[scalar-relativistic MP2] an isolated pair of neutral Rh and Cd atoms, lowest electronic state found, relative to the separate atoms (remark: not checked against measurements): interaction energy at a separation of 1.5 Å = 26.68 eV, interaction energy at a separation of 1.6 Å = 16.88 eV, interaction energy at a separation of 1.8 Å = 6.188 eV, interaction energy at a separation of 2 Å = 1.406 eV, interaction energy at a separation of 2.2 Å = -0.407 eV, interaction energy at a separation of 2.4 Å = -0.889 eV
[scalar-relativistic LDA] an isolated pair of neutral Pd and Hf atoms, lowest electronic state found, relative to the separate atoms (remark: not checked against measurements): interaction energy at a separation of 0.35 Å = 10925.7 eV, interaction energy at a separation of 0.4 Å = 7461.1 eV, interaction energy at a separation of 0.45 Å = 5174.1 eV, interaction energy at a separation of 0.5 Å = 3631.4 eV, interaction energy at a separation of 0.6 Å = 1929.0 eV, interaction energy at a separation of 0.7 Å = 1093.0 eV
[scalar-relativistic PBE0] Co–Hf pair (neutral atoms, isolated), lowest potential curve found, separated-atom asymptote set to zero (remark: not checked against measurements): interaction energy at a separation of 0.7 Å = 677.3 eV, interaction energy at a separation of 0.8 Å = 372.5 eV, interaction energy at a separation of 0.9 Å = 211.0 eV
[scalar-relativistic PBE0] Cu–Sn pair (neutral atoms, isolated), lowest potential curve found, separated-atom asymptote set to zero (remark: not checked against measurements): interaction energy at a separation of 2.2 Å = -1.625 eV
[scalar-relativistic LDA] Na–La pair (neutral atoms, isolated), lowest potential curve found, separated-atom asymptote set to zero (remark: not checked against measurements): interaction energy at a separation of 1.8 Å = 6.112 eV, interaction energy at a separation of 2 Å = 2.783 eV, interaction energy at a separation of 2.2 Å = 1.147 eV, interaction energy at a separation of 2.4 Å = 0.278 eV, interaction energy at a separation of 2.6 Å = -0.219 eV, interaction energy at a separation of 2.8 Å = -0.495 eV
[scalar-relativistic LDA] Fe–Pb pair (neutral atoms, isolated), lowest potential curve found, separated-atom asymptote set to zero (remark: not checked against measurements; lacks spin-orbit coupling, which matters here): interaction energy at a separation of 1 Å = 184.9 eV, interaction energy at a separation of 1.1 Å = 119.9 eV, interaction energy at a separation of 1.2 Å = 77.11 eV, interaction energy at a separation of 1.3 Å = 48.74 eV, interaction energy at a separation of 1.4 Å = 30.75 eV, interaction energy at a separation of 1.5 Å = 19.08 eV
[scalar-relativistic r2SCAN] an isolated pair of neutral V and Ge atoms, lowest electronic state found, relative to the separate atoms (remark: not checked against measurements; r2SCAN's free V atom has a configuration that isn't the lowest in CCSD(T)): interaction energy at a separation of 0.9 Å = 158.3 eV, interaction energy at a separation of 1 Å = 100.2 eV, interaction energy at a separation of 1.1 Å = 62.92 eV, interaction energy at a separation of 1.2 Å = 39.46 eV, interaction energy at a separation of 1.3 Å = 24.77 eV, interaction energy at a separation of 1.4 Å = 15.41 eV
[scalar-relativistic ωB97M-V] an isolated pair of neutral H and Br atoms, lowest electronic state found, relative to the separate atoms (remark: not checked against measurements): interaction energy at a separation of 0.25 Å = 447.9 eV, interaction energy at a separation of 0.3 Å = 295.4 eV, interaction energy at a separation of 0.35 Å = 205.7 eV, interaction energy at a separation of 0.4 Å = 149.3 eV, interaction energy at a separation of 0.45 Å = 111.1 eV, interaction energy at a separation of 0.5 Å = 83.80 eV
[scalar-relativistic PBE0] Ni–I pair (neutral atoms, isolated), lowest potential curve found, separated-atom asymptote set to zero (remark: not checked against measurements): interaction energy at a separation of 2.2 Å = -2.939 eV
[scalar-relativistic ωB97M-V] H–Ca pair (neutral atoms, isolated), lowest potential curve found, separated-atom asymptote set to zero (remark: not checked against measurements): interaction energy at a separation of 1.2 Å = 2.893 eV, interaction energy at a separation of 1.3 Å = 1.358 eV, interaction energy at a separation of 1.4 Å = 0.236 eV, interaction energy at a separation of 1.5 Å = -0.564 eV
[scalar-relativistic PBE0] an isolated pair of neutral F and In atoms, lowest electronic state found, relative to the separate atoms (remark: not checked against measurements): interaction energy at a separation of 1.1 Å = 42.58 eV, interaction energy at a separation of 1.2 Å = 23.80 eV, interaction energy at a separation of 1.3 Å = 11.87 eV, interaction energy at a separation of 1.4 Å = 4.470 eV, interaction energy at a separation of 1.5 Å = -0.027 eV, interaction energy at a separation of 1.6 Å = -2.691 eV
[scalar-relativistic LDA] Ne–Rh pair (neutral atoms, isolated), lowest potential curve found, separated-atom asymptote set to zero (remark: not checked against measurements): interaction energy at a separation of 1.1 Å = 42.61 eV, interaction energy at a separation of 1.2 Å = 26.51 eV, interaction energy at a separation of 1.3 Å = 16.36 eV, interaction energy at a separation of 1.4 Å = 9.837 eV, interaction energy at a separation of 1.5 Å = 5.838 eV, interaction energy at a separation of 1.6 Å = 3.427 eV
[scalar-relativistic LDA] Lu–Pt pair (neutral atoms, isolated), lowest potential curve found, separated-atom asymptote set to zero (remark: not checked against measurements; lacks spin-orbit coupling, which matters here): interaction energy at a separation of 1.1 Å = 163.6 eV, interaction energy at a separation of 1.2 Å = 98.57 eV, interaction energy at a separation of 1.3 Å = 58.65 eV, interaction energy at a separation of 1.4 Å = 33.70 eV, interaction energy at a separation of 1.5 Å = 18.03 eV, interaction energy at a separation of 1.6 Å = 8.155 eV
[scalar-relativistic Hartree-Fock] Ca–Os pair (neutral atoms, isolated), lowest potential curve found, separated-atom asymptote set to zero (remark: not checked against measurements; lacks spin-orbit coupling, which matters here): interaction energy at a separation of 1 Å = 143.8 eV, interaction energy at a separation of 1.1 Å = 91.38 eV, interaction energy at a separation of 1.2 Å = 58.95 eV, interaction energy at a separation of 1.3 Å = 38.31 eV, interaction energy at a separation of 1.4 Å = 25.14 eV, interaction energy at a separation of 1.5 Å = 16.89 eV
[scalar-relativistic LDA] Si–Cd pair (neutral atoms, isolated), lowest potential curve found, separated-atom asymptote set to zero (remark: not checked against measurements): interaction energy at a separation of 0.2 Å = 11853.1 eV, interaction energy at a separation of 0.25 Å = 7283.9 eV, interaction energy at a separation of 0.3 Å = 4827.9 eV, interaction energy at a separation of 0.35 Å = 3360.7 eV, interaction energy at a separation of 0.4 Å = 2367.6 eV, interaction energy at a separation of 0.45 Å = 1696.5 eV
[scalar-relativistic LDA] He–Fe pair (neutral atoms, isolated), lowest potential curve found, separated-atom asymptote set to zero (remark: not checked against measurements): interaction energy at a separation of 0.6 Å = 67.15 eV, interaction energy at a separation of 0.7 Å = 39.49 eV, interaction energy at a separation of 0.8 Å = 23.35 eV, interaction energy at a separation of 0.9 Å = 13.67 eV, interaction energy at a separation of 1 Å = 7.898 eV, interaction energy at a separation of 1.1 Å = 4.553 eV